Calculated properties

Rb$_2$TeSe$_4$ (C2/m) by r²SCAN -> K$_0$ 17 GPa
Cs2CrCl4 (I4/mmm) by r²SCAN -> K$_0$ 21 GPa
Sn$_2$Mn$_2$Ba (I4/mmm) by r²SCAN -> K$_0$ 49 GPa
IrMn$_2$ (P4/mmm) by r²SCAN -> K$_0$ 155 GPa
Ca$_4$Sr$_4$Ba$_5$ (I4/m) by r2SCAN+rVV10 -> K$_0$ 12 GPa
Ta$_9$Rh$_2$S$_6$ (P$\bar{6}$2m) by r²SCAN -> K$_0$ 137 GPa
Ti$_{20}$FeBa$_7$O$_{36}$ (Cm) by r2SCAN+U -> K$_0$ 151 GPa
Pd$_2$BaGeAs (I4/mmm) by r²SCAN -> K$_0$ 82 GPa
KZnGaF6 (P312) by r²SCAN -> K$_0$ 41 GPa
InAu$_4$Cu$_3$ (I4/mmm) by r²SCAN -> K$_0$ 141 GPa
Mo$_2$ScO$_6$ (P4$_2$/mnm) by r²SCAN -> K$_0$ 232 GPa
TcV$_8$Sc$_7$O$_{32}$ (C2) by r²SCAN -> K$_0$ 164 GPa
NASICON-type AgTi$_2$P$_3$O$_{12}$ by r²SCAN -> K$_0$ 139 GPa
Sn$_3$Ni$_8$Mn$_5$ (R$\bar{3}$m) by r²SCAN -> K$_0$ 150 GPa
Ag$_3$Pt$_7$ (Amm2) by r²SCAN -> K$_0$ 208 GPa
Ca4Cu3Si (Pmm2) by r²SCAN -> K$_0$ 43 GPa
Ti$_3$ON$_3$ (I$\bar{4}$3m) by r²SCAN -> K$_0$ 175 GPa
Mg8Ag4Cd (I4/mmm) by r²SCAN -> K$_0$ 55 GPa
PdCa$_3$Ge$_3$ (C2/m) by r²SCAN -> K$_0$ 63 GPa
AgPt$_{15}$B$_{16}$ (Cm) by r²SCAN -> K$_0$ 199 GPa
PtV$_{20}$Si$_4$C$_7$ (Cmm2) by r²SCAN -> K$_0$ 241 GPa
CuSmSb$_2$ (P4/nmm) by r²SCAN -> K$_0$ 75 GPa
AuCd-type PtMo by r2SCAN+rVV10 -> K$_0$ 306 GPa
Rh5PbSb3 (Cmcm) by r²SCAN -> K$_0$ 113 GPa